DFT results

Task: estimate the DFT-PBEsol result for Te (space group Pm-3m) (+0.75% biaxial strain in the (110) plane).
Answer: density of states within about 0.2 eV of the Fermi energy 0.577 states/eV per atom, energy relative to the unstrained structure 0.812 meV/atom and direction-averaged in-plane stress σip (positive for tension) 0.530 GPa

Q: What does DFT-PBE give for hexagonal Co6NbTa (space group P-6m2, no. 187)?
A: The density of states within about 0.2 eV of the Fermi energy is 0.903 states/eV per atom.

Task: estimate the r²SCAN+D3(BJ) result for monoclinic WNbS4 (space group Cm, no. 8) (-3% [010] uniaxial strain).
Answer: density of states within about 0.2 eV of the Fermi energy 0.439 states/eV per atom, energy relative to the unstrained structure 12.00 meV/atom and σ (uniaxial, tension positive) -6.935 GPa

Q: What does DFT-r2SCAN give for Co2ZrSi2 (space group I4/mmm) (-3% biaxial strain in the (110) plane)?
A: The density of states within about 0.2 eV of the Fermi energy is 0.467 states/eV per atom, the energy relative to the unstrained structure is 34.85 meV/atom and the direction-averaged in-plane stress σip (positive for tension) is -14.57 GPa.

Q: What does DFT-PBE give for BAlNSb (space group Pmm2)?
A: The density of states within about 0.2 eV of the Fermi energy is 0.271 states/eV per atom and the average Fermi velocity is 6.717 10⁵ m/s.

Q: What does PBEsol+SOC give for body-centered cubic strontium?
A: The density of states within about 0.2 eV of the Fermi energy is 1.141 states/eV per atom.

Task: estimate the DFT-PBE result for orthorhombic MoWN2 (space group Pmm2, no. 25) (-0.75% [100] uniaxial strain).
Answer: density of states within about 0.2 eV of the Fermi energy 0.531 states/eV per atom, average Fermi velocity 5.365 10⁵ m/s, energy relative to the unstrained structure 1.015 meV/atom and σ (uniaxial, tension positive) -4.086 GPa

Task: estimate the DFT-PBEsol result for MnCoAl2 (space group P4/mmm) (-1.2% biaxial strain in the (110) plane).
Answer: density of states within about 0.2 eV of the Fermi energy 0.628 states/eV per atom, average Fermi velocity 3.202 10⁵ m/s, spin polarization around the Fermi energy -62.14 %, maximum site-projected spin moment 1.513 Bohr magnetons, energy relative to the unstrained structure 2.985 meV/atom and direction-averaged in-plane stress σip (positive for tension) -3.559 GPa

Task: estimate the DFT-PBE result for NbN (space group Fm-3m).
Answer: density of states within about 0.2 eV of the Fermi energy 0.466 states/eV per atom, average Fermi velocity 8.327 10⁵ m/s and total energy with respect to the WC structure type 178.0 meV/atom

Task: estimate the MS2 result for monoclinic Fe3Mn (space group P2/m, no. 10) (shear strain of +3.38% between the [001] and [010] directions).
Answer: density of states within about 0.2 eV of the Fermi energy 0.685 states/eV per atom, average Fermi velocity 4.080 10⁵ m/s, spin polarization around the Fermi energy 26.97 % and maximum site-projected spin moment 2.159 Bohr magnetons

Task: estimate the TPSS result for tetragonal NiTiSi2 (space group P4/mmm, no. 123) (+3% [001] uniaxial strain).
Answer: density of states within about 0.2 eV of the Fermi energy 0.496 states/eV per atom

Q: What does DFT (LDA) give for WSnTe4 (space group P3m1) (at 1.5 GPa) (remark: doubtful: the result may have an error that comes from the set-up or the analysis)?
A: The density of states within about 0.2 eV of the Fermi energy is 0.554 states/eV per atom.

Task: estimate the DFT-r2SCAN result for Ti2NbCN2 (space group P-3m1) (-1.5% biaxial strain in the (0001) plane) (remark: doubtful: the k-mesh, or the interpolation on it, may be too coarse).
Answer: density of states within about 0.2 eV of the Fermi energy 0.346 states/eV per atom

Task: estimate the AM05 result for hexagonal copper monoxide (space group P6_3mc, no. 186) (external pressure of 2.5 GPa).
Answer: density of states within about 0.2 eV of the Fermi energy 1.069 states/eV per atom, average Fermi velocity 2.376 10⁵ m/s and H − H(P63/mmc) -155.0 meV/atom

Task: estimate the DFT-PBEsol result for tetragonal Ni2PrB2C (space group I4/mmm, no. 139) ((110) in-plane biaxial strain of +2.4%) (remark: doubtful: the cells may be in different spin or electronic states, so their differences needn't come from the stated change).
Answer: density of states within about 0.2 eV of the Fermi energy 1.573 states/eV per atom, spin polarization around the Fermi energy 70.06 %, maximum site-projected spin moment 1.746 Bohr magnetons and energy relative to the unstrained structure 11.29 meV/atom

Task: estimate the WC result for orthorhombic Ni2GeSi (space group Pmc2_1, no. 26) ((001) in-plane biaxial strain of +1.5%).
Answer: density of states within about 0.2 eV of the Fermi energy 0.307 states/eV per atom, energy relative to the unstrained structure 3.886 meV/atom and direction-averaged in-plane stress σip (positive for tension) 3.174 GPa

Task: estimate the DFT (LDA) result for hexagonal RuWP2Cl2 (space group P-6m2, no. 187).
Answer: density of states within about 0.2 eV of the Fermi energy 0.472 states/eV per atom

Task: estimate the DFT-PBE result for orthorhombic SnCu3Ag3Sb (space group Pmm2, no. 25).
Answer: density of states within about 0.2 eV of the Fermi energy 0.228 states/eV per atom

Task: estimate the DFT-r2SCAN result for B11 TiAg (space group P4/nmm) (+1.6% biaxial strain in the (110) plane).
Answer: density of states within about 0.2 eV of the Fermi energy 0.426 states/eV per atom, average Fermi velocity 3.896 10⁵ m/s, energy relative to the unstrained structure 2.425 meV/atom and direction-averaged in-plane stress σip (positive for tension) 1.536 GPa

Q: What does DFT (LDA) give for monoclinic PtVTe4 (space group C2/m, no. 12) (-0.75% [001] uniaxial strain)?
A: The density of states within about 0.2 eV of the Fermi energy is 0.610 states/eV per atom, the spin polarization around the Fermi energy is 44.62 % and the maximum site-projected spin moment is 1.484 Bohr magnetons.

Task: estimate the DFT-PBE result for tetragonal SnInLa4Si4 (space group P4/m, no. 83).
Answer: density of states within about 0.2 eV of the Fermi energy 0.454 states/eV per atom

Task: estimate the DFT-PBE result for orthorhombic PtIrNbW (space group Pmm2, no. 25).
Answer: density of states within about 0.2 eV of the Fermi energy 0.704 states/eV per atom and average Fermi velocity 4.318 10⁵ m/s

Task: estimate the DFT-PBE result for cubic GaTi3N4 (space group Pm-3m, no. 221).
Answer: density of states within about 0.2 eV of the Fermi energy 0.444 states/eV per atom, Voigt–Reuss–Hill shear modulus 122.9 GPa, modulus of elasticity (Hill average) 316.1 GPa, elastic constant C11 435.0 GPa, elastic constant C12 151.8 GPa and elastic constant C44 111.8 GPa

Q: What does SCAN give for tetragonal Ga2CrSc (space group P4/mmm, no. 123) (remark: not the ground state)?
A: The density of states within about 0.2 eV of the Fermi energy is 0.698 states/eV per atom, the average Fermi velocity is 3.094 10⁵ m/s, the spin polarization around the Fermi energy is 29.21 % and the maximum site-projected spin moment is 2.788 Bohr magnetons.